DFT results

At the DFT (LDA) level, the (10-10) surface of Ni2In3 (space group P-3m1) (11.3 Å film) shows a workfunction of 4.48 eV.

Measurements on RuO2 (P42/mnm) find a work function of 4.8 eV. According to AM05, the (100) surface of rutile-type ruthenium dioxide (d_slab = 6.7 Å) has a workfunction of 5.56 eV.